First-principles data

an isolated system of one neutral aluminum atom and one neutral manganese atom (lowest electronic state found, relative to the separate atoms) was studied in scalar-relativistic CCSD(T) (remark: not checked against measurements; less sure, as one determinant describes the pair poorly), where its energy relative to the separated atoms at R = 0.8 Å equals 159.6 eV and its energy relative to the separated atoms at R = 1.1 Å equals 39.73 eV. Within scalar-relativistic ωB97M-V, an isolated system of one neutral potassium atom and one neutral copper atom (lowest electronic state found, relative to the separate atoms) (remark: not checked against measurements) is found to have an energy relative to the separated atoms at R = 1.8 Å of 1.695 eV, an energy relative to the separated atoms at R = 2 Å of 0.134 eV and an energy relative to the separated atoms at R = 2.2 Å of -0.745 eV. Within scalar-relativistic MP2, an isolated system of one neutral copper atom and one neutral technetium atom (lowest electronic state found, relative to the separate atoms) (remark: not checked against measurements; less sure, as one determinant describes the pair poorly) is found to have an energy relative to the separated atoms at R = 0.9 Å of 194.6 eV, an energy relative to the separated atoms at R = 1 Å of 119.9 eV, an energy relative to the separated atoms at R = 1.1 Å of 74.41 eV, an energy relative to the separated atoms at R = 1.2 Å of 46.18 eV and an energy relative to the separated atoms at R = 1.5 Å of 11.52 eV. an isolated pair of neutral Zn and W atoms (lowest electronic state found, relative to the separate atoms) was studied in scalar-relativistic Hartree-Fock (remark: not checked against measurements), where its energy relative to the separated atoms at R = 0.8 Å equals 437.2 eV and its energy relative to the separated atoms at R = 0.9 Å equals 262.9 eV. Within scalar-relativistic LDA, an isolated system of one neutral argon atom and one neutral strontium atom (lowest electronic state found, relative to the separate atoms) (remark: not checked against measurements) is found to have an energy relative to the separated atoms at R = 0.6 Å of 735.4 eV, an energy relative to the separated atoms at R = 0.7 Å of 462.8 eV, an energy relative to the separated atoms at R = 0.8 Å of 305.4 eV, an energy relative to the separated atoms at R = 0.9 Å of 204.3 eV, an energy relative to the separated atoms at R = 1 Å of 137.5 eV and an energy relative to the separated atoms at R = 1.1 Å of 93.88 eV. an isolated system of one neutral chromium atom and one neutral rhodium atom (lowest electronic state found, relative to the separate atoms) was studied in scalar-relativistic MP2 (remark: not checked against measurements), where its energy relative to the separated atoms at R = 0.7 Å equals 536.8 eV, its energy relative to the separated atoms at R = 0.8 Å equals 301.4 eV, its energy relative to the separated atoms at R = 0.9 Å equals 175.1 eV, its energy relative to the separated atoms at R = 1 Å equals 103.2 eV, its energy relative to the separated atoms at R = 1.1 Å equals 59.90 eV and its energy relative to the separated atoms at R = 1.2 Å equals 33.22 eV. Within scalar-relativistic r2SCAN, an isolated system of one neutral xenon atom and one neutral iridium atom (lowest electronic state found, relative to the separate atoms) (remark: not checked against measurements) is found to have an energy relative to the separated atoms at R = 0.9 Å of 528.1 eV, an energy relative to the separated atoms at R = 1 Å of 335.4 eV and an energy relative to the separated atoms at R = 1.1 Å of 214.6 eV. Within scalar-relativistic r2SCAN, an isolated system of one neutral iron atom and one neutral krypton atom (lowest electronic state found, relative to the separate atoms) (remark: not checked against measurements) is found to have an energy relative to the separated atoms at R = 1.2 Å of 46.94 eV, an energy relative to the separated atoms at R = 1.3 Å of 30.83 eV, an energy relative to the separated atoms at R = 1.4 Å of 20.37 eV, an energy relative to the separated atoms at R = 1.5 Å of 13.55 eV, an energy relative to the separated atoms at R = 1.6 Å of 9.105 eV and an energy relative to the separated atoms at R = 1.8 Å of 4.123 eV. Within scalar-relativistic PBE0, an isolated system of one neutral sodium atom and one neutral iridium atom (lowest electronic state found, relative to the separate atoms) (remark: not checked against measurements) is found to have an energy relative to the separated atoms at R = 0.6 Å of 682.2 eV, an energy relative to the separated atoms at R = 0.7 Å of 398.0 eV and an energy relative to the separated atoms at R = 0.8 Å of 244.0 eV. Within scalar-relativistic r2SCAN, an isolated system of one neutral sodium atom and one neutral strontium atom (lowest electronic state found, relative to the separate atoms) (remark: not checked against measurements) is found to have an energy relative to the separated atoms at R = 0.2 Å of 7996.3 eV, an energy relative to the separated atoms at R = 0.25 Å of 5012.9 eV, an energy relative to the separated atoms at R = 0.3 Å of 3279.6 eV, an energy relative to the separated atoms at R = 0.35 Å of 2235.8 eV, an energy relative to the separated atoms at R = 0.4 Å of 1587.0 eV and an energy relative to the separated atoms at R = 0.45 Å of 1167.6 eV. Within scalar-relativistic PBE0, an isolated system of one neutral magnesium atom and one neutral mercury atom (lowest electronic state found, relative to the separate atoms) (remark: not checked against measurements) is found to have an energy relative to the separated atoms at R = 0.6 Å of 799.8 eV, an energy relative to the separated atoms at R = 0.7 Å of 475.9 eV, an energy relative to the separated atoms at R = 0.8 Å of 298.0 eV, an energy relative to the separated atoms at R = 0.9 Å of 192.3 eV, an energy relative to the separated atoms at R = 1 Å of 124.9 eV and an energy relative to the separated atoms at R = 1.1 Å of 81.87 eV. Within scalar-relativistic r2SCAN, an isolated system of one neutral strontium atom and one neutral cadmium atom (lowest electronic state found, relative to the separate atoms) (remark: not checked against measurements) is found to have an energy relative to the separated atoms at R = 3.5 Å of -0.094 eV. an isolated system of one neutral silicon atom and one neutral lead atom (lowest electronic state found, relative to the separate atoms) was studied in scalar-relativistic MP2 (remark: not checked against measurements; less sure, as one determinant describes the pair poorly), where its energy relative to the separated atoms at R = 0.6 Å equals 959.3 eV. an isolated system of one neutral boron atom and one neutral tellurium atom (lowest electronic state found, relative to the separate atoms) was studied in scalar-relativistic Hartree-Fock (remark: not checked against measurements), where its energy relative to the separated atoms at R = 0.15 Å equals 8604.4 eV, its energy relative to the separated atoms at R = 0.2 Å equals 5059.1 eV, its energy relative to the separated atoms at R = 0.25 Å equals 3172.6 eV, its energy relative to the separated atoms at R = 0.3 Å equals 2090.9 eV, its energy relative to the separated atoms at R = 0.35 Å equals 1447.9 eV and its energy relative to the separated atoms at R = 0.4 Å equals 1046.0 eV. Within scalar-relativistic PBE0, an isolated system of one neutral aluminum atom and one neutral strontium atom (lowest electronic state found, relative to the separate atoms) (remark: not checked against measurements) is found to have an energy relative to the separated atoms at R = 1.1 Å of 75.57 eV, an energy relative to the separated atoms at R = 1.2 Å of 52.52 eV, an energy relative to the separated atoms at R = 1.3 Å of 36.35 eV, an energy relative to the separated atoms at R = 1.4 Å of 25.36 eV, an energy relative to the separated atoms at R = 1.5 Å of 17.93 eV and an energy relative to the separated atoms at R = 1.6 Å of 12.88 eV. an isolated system of one neutral osmium atom and one neutral bismuth atom (lowest electronic state found, relative to the separate atoms) was studied in scalar-relativistic LDA (remark: not checked against measurements), where its energy relative to the separated atoms at R = 0.45 Å equals 8190.6 eV, its energy relative to the separated atoms at R = 0.5 Å equals 5687.1 eV, its energy relative to the separated atoms at R = 0.6 Å equals 2968.6 eV, its energy relative to the separated atoms at R = 0.7 Å equals 1666.4 eV, its energy relative to the separated atoms at R = 0.8 Å equals 976.6 eV and its energy relative to the separated atoms at R = 0.9 Å equals 592.9 eV. Within scalar-relativistic LDA, an isolated pair of neutral Sr and Ba atoms (lowest electronic state found, relative to the separate atoms) (remark: not checked against measurements) is found to have an energy relative to the separated atoms at R = 0.35 Å of 8190.3 eV, an energy relative to the separated atoms at R = 0.4 Å of 5602.3 eV, an energy relative to the separated atoms at R = 0.45 Å of 4003.6 eV, an energy relative to the separated atoms at R = 0.5 Å of 2969.1 eV, an energy relative to the separated atoms at R = 0.6 Å of 1721.5 eV and an energy relative to the separated atoms at R = 0.7 Å of 1013.0 eV. an isolated system of one neutral iron atom and one neutral thallium atom (lowest electronic state found, relative to the separate atoms) was studied in scalar-relativistic CCSD(T) (remark: not checked against measurements; less sure, as one determinant describes the pair poorly), where its energy relative to the separated atoms at R = 0.9 Å equals 286.5 eV. an isolated pair of neutral Mo and Bi atoms (lowest electronic state found, relative to the separate atoms) was studied in scalar-relativistic LDA (remark: not checked against measurements; lacks spin-orbit coupling, which matters here), where its energy relative to the separated atoms at R = 1.2 Å equals 129.5 eV, its energy relative to the separated atoms at R = 1.3 Å equals 86.53 eV, its energy relative to the separated atoms at R = 1.4 Å equals 57.97 eV, its energy relative to the separated atoms at R = 1.5 Å equals 38.72 eV, its energy relative to the separated atoms at R = 1.6 Å equals 24.93 eV and its energy relative to the separated atoms at R = 1.8 Å equals 8.687 eV. Within scalar-relativistic r2SCAN, an isolated system of one neutral lithium atom and one neutral zirconium atom (lowest electronic state found, relative to the separate atoms) (remark: not checked against measurements; r2SCAN's free Zr atom has a configuration that isn't the lowest in CCSD(T)) is found to have an energy relative to the separated atoms at R = 2 Å of 0.383 eV, an energy relative to the separated atoms at R = 2.2 Å of -0.133 eV and an energy relative to the separated atoms at R = 2.4 Å of -0.499 eV. Within scalar-relativistic MP2, an isolated system of one neutral beryllium atom and one neutral palladium atom (lowest electronic state found, relative to the separate atoms) (remark: not checked against measurements) is found to have an energy relative to the separated atoms at R = 1.5 Å of -0.550 eV and an energy relative to the separated atoms at R = 1.6 Å of -1.594 eV. Within scalar-relativistic MP2, an isolated system of one neutral argon atom and one neutral hafnium atom (lowest electronic state found, relative to the separate atoms) (remark: not checked against measurements; lacks spin-orbit coupling, which matters here) is found to have an energy relative to the separated atoms at R = 1.6 Å of 14.10 eV, an energy relative to the separated atoms at R = 1.8 Å of 6.706 eV, an energy relative to the separated atoms at R = 2 Å of 3.219 eV, an energy relative to the separated atoms at R = 2.2 Å of 1.626 eV, an energy relative to the separated atoms at R = 2.4 Å of 0.885 eV and an energy relative to the separated atoms at R = 2.6 Å of 0.514 eV. Within scalar-relativistic Hartree-Fock, an isolated system of one neutral chromium atom and one neutral manganese atom (lowest electronic state found, relative to the separate atoms) (remark: not checked against measurements) is found to have an energy relative to the separated atoms at R = 1.8 Å of 4.642 eV, an energy relative to the separated atoms at R = 2 Å of 2.699 eV and an energy relative to the separated atoms at R = 2.2 Å of 1.551 eV. an isolated system of one neutral lithium atom and one neutral argon atom (lowest electronic state found, relative to the separate atoms) was studied in scalar-relativistic Hartree-Fock (remark: not checked against measurements), where its energy relative to the separated atoms at R = 0.05 Å equals 11052.6 eV, its energy relative to the separated atoms at R = 0.07 Å equals 7059.8 eV, its energy relative to the separated atoms at R = 0.1 Å equals 4210.9 eV, its energy relative to the separated atoms at R = 0.125 Å equals 2975.6 eV, its energy relative to the separated atoms at R = 0.15 Å equals 2214.2 eV and its energy relative to the separated atoms at R = 0.2 Å equals 1364.0 eV.